Computed values

[HSE06] Al₂.₅In₁.₅C₃ (space group R-3m), disordered solid solution: computed band gap with spin-orbit coupling = 1.74 eV, computed least direct gap = 1.92 eV
[HSE06] InₓGa₁₋ₓAs (x = 0.889) (space group F-43m), disordered solid solution: computed band gap with spin-orbit coupling = 0.39 eV, computed gap bowing = 0.48 eV
[HSE06] ZnₓMg₁₋ₓTiO₃ (x = 0.5) (space group R-3), disordered solid solution: computed band gap with spin-orbit coupling = 4.90 eV, computed least direct gap = 4.97 eV, computed gap bowing = 0.64 eV
[HSE06] MoₓW₁₋ₓS₂ (x = 0.103) (space group R3m), disordered solid solution: computed band gap with spin-orbit coupling = 1.47 eV, least direct gap at the points calculated = 2.28 eV, computed gap bowing = 0.03 eV, bowing with spin-orbit coupling = -0.06 eV